compound & symmetry & theory & formation energy [eV per atom] & measured \\
\hline
γ-Ca2SiO4 & Pnma & MACE-MPA-0 (machine-learned potential) & -3.23 & formation enthalpy -539 kcal/mol (γ, single crystal, 298 K) \\